Calculations on cleavage along a (111) plane doped with Nb at Rh sites in Rh in Fm-3m (4.0 Nb per nm² or 1 per 4 primitive cells of the plane, neutral cell, cut between atomic planes 2.19 Å apart) with RPBE on rescaled r²SCAN geometries (remark: the same calculation in r2SCAN missed its lab check; may be of another magnetic state) yield a relaxed ΔW_sep per Nb atom (bulk-to-surface E_seg, negative if embrittling) of 0.41 eV and a relative change in relaxed work of separation with respect to the pure crystal of 7.0 %.